{"formula": "orthorhombic AlMo₃", "sg": "Immm", "xc": "MACE-MPA-0 (machine-learned potential)", "remark": "without LO-TO splitting", "highest phonon wavenumber at q = 0 (without LO–TO splitting) [cm^-1]": 290}